Calculated properties

Task: estimate the r2SCAN ΔSCF result for a hydroxyl's O at interstitial H (charge -1; with two electrons trapped on metals) in amorphous InGaZnO$_{4}$ (remark: a learned potential made the glass; some sites may ionize in a larger cell; some sites aren't minima in HSE06; most sites include a lasting rearrangement of the glass; most sites are probably less stable than at charge +1).
Answer: site-to-site variation (1σ) in the O 1s core-level shift across 63 sites 0.46 eV

Q: What does RPBE//r2SCAN+rVV10 give for the removal of one surface atom as Cu(g) on O-covered Cu(100) at a coverage of 11.8 O atoms/nm², starting from the clean surface (simulation cell with a 1.01 nm² cross-section parallel to the surface) (remark: not checked against measurements; a rebuilt layer, which a real surface needn't reach; an upper bound)?
A: The energy cost of removal at the easiest site found, with any ligands abstracted from the surface is 3.06 eV.

Q: What does r2SCAN+rVV10 give for a free-standing (111) slab of polar orthorhombic (Pca21) ZrO$_{2}$ with 5 cation layers (c as the polar axis, 4 surface oxygen exchanged one-for-one for NH on each side per 46 Å² cell) (remark: not checked against measurements)?
A: The separation of cation layers 1 and 2 (layer 1 at the face with positive polarization charge) is 2.913 Å, the separation of cation layers 2 and 3 (layer 1 at the face with positive polarization charge) is 2.987 Å, the separation of cation layers 3 and 4 (layer 1 at the face with positive polarization charge) is 2.983 Å and the separation of cation layers 4 and 5 (layer 1 at the face with positive polarization charge) is 2.877 Å.

Task: estimate the DD-PBE0 on HSE06 geometries result for a native Si interstitial (Si$_\text{i}$) in diamond cubic Si in Fd$\bar{3}$m, cubic (charge -1, spin 1/2, about C2v symmetry, nucleus: Si with 4 Si at 2.35 to 2.37 Å, 5.25 Å from the atom with the most spin, mean of 4 alike) (remark: probably depends on the cell's size; sensitive to the k-mesh; rough, as it's sensitive to the k-mesh; the isotropic part lacks core polarization).
Answer: ²⁹Si a$_{iso}$ -3.51 MHz and axial component b of the ²⁹Si hyperfine tensor (A∥ = a + 2b) -1.40 MHz

Task: estimate the r2SCAN+rVV10//rev-vdW-DF2 result for the reaction Ti(Cp)* → Ti(cyclo[CCHCHCHCH])* + H* on Si-terminated C54-TiSi2(111) (remark: this method puts whole depositions too far uphill).
Answer: reaction energy relative to isolated adsorbed species, without coadsorbate interactions 0.62 eV

Q: What does PBE0-D3(BJ)/SMD//B3LYP-D4 give for the wet-etch step in which aqueous HF cleaves the Ge-Ge bond of the Ge(SiH$_{3}$)$_{2}$(OH)-GeH$_{3}$ cluster representing SiGe (microsolvated by 3 additional H2O, c(etchant) = 1 mol/L, direct path without an adduct) (remark: this method missed its lab check)?
A: The relative Gibbs energy of the pre-reactive complex (25 °C, separated reactants as zero) is 13.0 kJ/mol, the ΔG(separated reactants → TS, 25 °C) for concerted Ge–F formation, Ge–Ge cleavage and 4 H transfers is 139.1 kJ/mol and the product-complex free energy at 25 °C, referenced to the free reactants is 23.0 kJ/mol.

Task: estimate the r2SCAN with semicore states result for a Ga atom (bonded to 4 O at 1.82 to 1.87 Å) in amorphous In-Ga-Zn oxide (In:Ga:Zn = 1:2:1) (defect-free, quenched sample 1) (remark: such values missed their lab check; a learned potential made the glass; the sign means little, as η is near 1).
Answer: ⁷¹Ga quadrupolar coupling constant C_Q 14.8 MHz

Q: What does RPBE//rev-vdW-DF2 give for SiBrCl* → SiCl* + Br* on the Si-terminated NbSi$_{2}$(10$\bar{1}$2) surface (remark: the saddle has no imaginary mode on a rigid slab; the surface itself rearranges)?
A: The forward activation barrier from the adsorbed reactant is 0.24 eV.

Task: estimate the r2SCAN result for C on Si's site in ZrSi2 in Cmcm (the 4c Si site whose nearest neighbor is Si at 2.60 Å) (remark: not checked against measurements).
Answer: formation energy relative to the most stable C site in the extreme Zr-rich limit, where a native defect has zero formation energy 1.32 eV, formation energy relative to the most stable C site in the extreme Si-rich limit, where a native defect has zero formation energy 2.62 eV and E$_{f}$ − E$_{f}$,min for C sites at mid-range chemical potentials 1.32 eV

Task: estimate the TASK result for near-interface N_O in an a-Al$_{2}$O$_{3}$/a-InGaZnO$_{4}$ stack (6.5 angstroms inside the InGaZnO$_{4}$ (amorphous) from interface 1) (remark: one site in one model; shallow levels aren't counted; includes a wider rearrangement of the stack).
Answer: stable charge state q at E$_{F}$ = E$_{V}$ (amorphous InGaZnO$_{4}$) 4 e and stable defect charge for the Fermi level at the bottom of the conduction band of amorphous InGaZnO$_{4}$ -1 e

Task: estimate the r2SCAN-D4//ωB97X-D3(BJ) result for the dissociative (e,2e) reaction of gas-phase SbBr$_{2}$ leading to neutral SbBr and the Br⁺ ion (remark: not checked against measurements).
Answer: thermodynamic energy threshold E$_{thr}$ at 0 K 14.56 eV

Task: estimate the ωB97M-V/SMD//B3LYP-D4 result for the intermediate in the aqueous cleavage of the P-O bond of PO(OH)2-OSi(OH)3 (a cluster model of phosphosilicate glass) by F⁻ (3 further explicit waters, etchant at 1 mol/L, associative path; at this point: adduct).
Answer: P(central)–O(leaving) Wiberg index 0.58, IAO atomic charge at the P centre 2.23 e, net atomic charge of the leaving O from IAO population analysis -1.02 e and P-F WBO (newly formed bond) 0.42

Q: What does ωB97M-V//ωB97X-D3(BJ) give for the gas-phase dissociation SiCl2(SMe)⁺ → SiCl(SMe) + Cl⁺ (remark: not checked against measurements)?
A: The dissociation energy D_0 is 8.70 eV.

Q: What does r2SCAN+rVV10 give for a Hf atom (bonded to 4 N, and to O of the surface) of intact adsorbed Hf(NMe2)4 on clean (100) surface of MgO (adsorbed at a surface density of 0.71 × 10¹⁴ per cm²)?
A: The smallest bonded Hf–N distance is 2.07 Å, the distance from Hf to its farthest bonded N neighbor is 2.15 Å, the Hf–O(surf) bond length is 2.23 Å and the height above the topmost non-hydrogen atom of the adsorbate-free surface is 2.6 Å.

Task: estimate the harmonic transition-state theory on rev-vdW-DF2 result for SiHI$_{2}$* → SiHI* + I* on Ni/Si-terminated NiSi(111) (remark: this method missed its lab check on barriers).
Answer: base-10 logarithm of the forward reaction rate constant in s⁻¹ at 200 °C 11.8, base-10 logarithm of the forward reaction rate constant in s⁻¹ at 300 °C 12.0, base-10 logarithm of the forward reaction rate constant in s⁻¹ at 400 °C 12.1 and common logarithm of the rate constant of the back reaction in s⁻¹ per site, at 300 °C and unit coverages 6.3

Q: What does scalar-relativistic PBE0 give for the Sc + Xe system (two neutral atoms in free space) (lowest potential curve found, separated-atom asymptote set to zero) (remark: not checked against measurements)?
A: The two-body interaction energy at 1.2 Å separation is 90.97 eV, the two-body interaction energy at 1.3 Å separation is 64.52 eV, the two-body interaction energy at 1.4 Å separation is 46.15 eV, the two-body interaction energy at 1.5 Å separation is 32.92 eV, the two-body interaction energy at 1.6 Å separation is 23.47 eV and the two-body interaction energy at 1.8 Å separation is 12.02 eV.

Task: estimate the transition-state theory on optB88-vdW//r2SCAN+rVV10 (no better than guessing on published processes) result for the initial uptake of tricarbonyl(trimethylenemethane)ruthenium after the inhibitor butylamine (100 Pa; a layer with a one-molecule gap in each cell wherever it stays) on bare (100) face of TiN vs. amorphous SiO$_{2}$ with 4.1 OH per nm² (partial pressure of the precursor: 10 Pa) (remark: r2SCAN+rVV10 missed its lab check on sticking probabilities; first steps on ideal surfaces, not a film's selectivity; one patch of a glass that a learned potential made; the reference surface relaxed to a lower form; the slab has a lower form; this approach missed its lab check on selectivity; uptake on TiN(100) is rough).
Answer: log10 of the uptake rate ratio, TiN(100) versus SiO$_{2}$, 150 °C -20.8

Q: What does B2GP-PLYP-D3(BJ)//ωB97X-D3(BJ) give for electron-attachment-induced CO loss from gas-phase BH(CO) giving BH⁻ (remark: not checked against measurements)?
A: The thermodynamic energy threshold E$_{thr}$ at 0 K is 1.86 eV.

Q: What does r2SCAN+rVV10 give for the reaction GeH4(g) → GeH3* + H* (dissociative adsorption; GeH3 goes to the C atom and H to the Si atom) at an atom of a step's edge and the lower terrace's nearest (bare Si and bare C) on 4H-polytype SiC, (000$\bar{1}$) surface with bilayer steps, remaining dangling bonds terminated by H (cell cross-section 2.62 nm² parallel to the surface)?
A: The zero-point correction to E$_{ads}$ before reaction is 0.02 eV and the ZPE contribution to the overall reaction energy, from the separated reactants to the product is 0.14 eV.

Q: What does RPBE//r2SCAN+rVV10 give for the reaction Br* + H* → HBr(g) (recombinative desorption) at neighbouring atoms of two dimers in one row (Ge-Br and Ge-H) on otherwise H-covered Ge(001)-2×1 (2.56 nm² cell) (remark: r2SCAN+rVV10 missed its lab check on barriers; no saddle was found)?
A: The activation energy E$_{a}$ is 1.81 eV.

Q: What does transition-state theory on HSE06-D3(BJ)//r2SCAN+rVV10 give for tris(acetylacetonato)ruthenium adsorbed on a full inhibitor layer of acetic acid (bound by AcOH + OH* → C2H3O2* + H2O; 3.4 per nm²), less one molecule per cell, on a-SiO$_{2}$ with an OH site density of 4.1 sites/nm² (cell footprint 1.45 nm²) (remark: not checked against measurements; crowded by its periodic images; one patch of a glass that a learned potential made; the slab has a lower form; with estimated vibrations)?
A: The Arrhenius activation energy for molecular desorption (250 °C) is 1.07 eV, the log10 of the molecular desorption rate constant in s⁻¹ at 150 °C is 6.5, the log10 of the molecular desorption rate constant in s⁻¹ at 250 °C is 8.9 and the log10 of the molecular desorption rate constant in s⁻¹ at 350 °C is 10.6.

Q: What does transition-state theory on rev-vdW-DF2//r2SCAN+rVV10 give for (3-aminopropyl)triethoxysilane adsorbed on bare Ru(0001) (1.01 nm² cell, gas at 10 Pa) (remark: this method missed its lab check on desorption; crowded by its periodic images)?
A: The log10 of the equilibrium site occupancy (fraction of sites) by the intact molecule at 250 °C, neglecting reactions is 0.0.

Q: What does vdW-DF2 give for SiMe3Cl adsorbed on bare TiN(111), ending in Ti (adsorbed without dissociation, 1.08/nm²) (remark: at best metastable, as a reacted form is lower in r2SCAN+rVV10)?
A: The shortest interfacial Cl-Ti bond, adsorbate Cl to substrate Ti is 2.62 Å.

Q: What does ωB97M-V//ωB97X-D3(BJ) give for gaseous SiH2F2 (name: difluorosilane)?
A: The cation energy change on optimisation from the neutral molecule's geometry is -0.62 eV.